Calculated properties

Experiment gives In2Te3 (α, F-43m) a band gap of 1.2 eV (0 K). Within HSE06, In2Te3 (diindium tritelluride) [Imm2] is found to have a calculated energy gap of 0.93 eV.

Se2 Te1 Zn3 [Cc] was studied in r2SCAN+rVV10, where its calculated energy gap equals 1.73 eV.